DFT results

At the rev-vdW-DF2 level, the band of the O-H stretch of weakly hydrogen-bonded OH bonded to Si (the higher in wavenumber of 2 such; one mode per cell) at the reacting site after the step O-SiMe3* + ZnEt2 → O-ZnEt* + SiMe3Et (earlier: SiMe3(NMe2) binds at O-H and loses NMe2 as HNMe2) on SiO2(101) (α-cristobalite, 4.9 single silanols/nm²) (1.6 nm² cell) (remark: such values missed their lab check in r2SCAN+rVV10; the product may have lower forms) shows a harm. freq. of 3629 cm⁻¹.